formula	method	remark	result
one Ar atom on free-standing graphene with a two-atom vacancy	r2SCAN+rVV10	r2SCAN+rVV10 missed its lab check on the few such cases measured; bonds of the sheet break open; the top is a crossing of two spin states, not a saddle; the spin crossing may be too high	energy of the penetration transition state with respect to the free gas 7.22 eV; penetration barrier relative to the physisorption minimum 7.33 eV
one HF molecule on free-standing monolayer 1H-MoS2 with two S vacancies, one in each face at the closest possible separation	rev-vdW-DF2 on r2SCAN+rVV10 geometries	r2SCAN+rVV10 missed its lab check on the few such cases measured; one such state, which may not be the lowest	energy relative to the free gas, dissociated and chemisorbed -1.12 eV
lone CO2 molecule on free-standing monolayer h-BN with a 13-atom three-ring hole centred on one B, each of its 9 rim atoms carrying one H	RPBE-D3(0) on r2SCAN+rVV10 geometries	r2SCAN+rVV10 missed its lab check on the few such cases measured; partly strain, at r2SCAN+rVV10's lattice constant; only a gas that has settled in a well meets a barrier	energy of the penetration transition state with respect to the free gas -0.247 eV
one Ne atom on free-standing monolayer 1H-MoS2 with a vacancy of one Mo and three of its S neighbours (cut from the upper face)	HSE06-D3(BJ) on r2SCAN+rVV10 geometries	r2SCAN+rVV10 missed its lab check on the few such cases measured; the defect has reconstructed, with an atom moved to another site; partly strain, at r2SCAN+rVV10's lattice constant	energy of the penetration transition state with respect to the free gas 2.48 eV; diffusion barrier through the layer from the upper-side physisorption well 2.55 eV